Computed values

PtN2O2 [No. 166], +1.2% [1-100] uniaxial strain by MACE-MPA-0+D3(BJ) (machine-learned potential) (remark: doubtful: it relaxed to a cell whose proportions differ from the given one's by over 8%) → cell volume per atom 14.8 A^3/atom
CoPtNi6 [No. 187] by r²SCAN → B0 220 GPa
Ni5Cu7 [Cmmm] by SevenNet-l3i5 (machine-learned potential) (remark: without LO-TO splitting) → maximum zone-center phonon frequency (no LO-TO splitting) 293 cm⁻¹
Sc2PSe [No. 59] by PBEsol+SOC → density of states within about 0.2 eV of the Fermi energy 0.342 states/eV per atom
RbAmO2F2 [No. 166], +1.5% (11-20) biaxial strain by PBEsol → cell volume per atom 17.3 A^3/atom
CsLiZrF6 [P-31c] by LDA (remark: doubtful: it includes the strain energy of another functional's geometry) → ΔE relative to the P312 configuration -0.235 meV per atom
Na2NbVS4 [P-6m2] by LDA → C13 44.64 GPa, C33 163.2 GPa, C44 50.34 GPa, ν (Hill average) 0.238, longitudinal sound speed in the polycrystalline material 6.426 km/s, polycrystalline shear wave velocity 3.770 km/s
ZnAl2SnO6 [R3], R3 order with 23% unlike pairs by SevenNet-l3i5 (machine-learned potential) → enthalpy of formation -2.19 eV/atom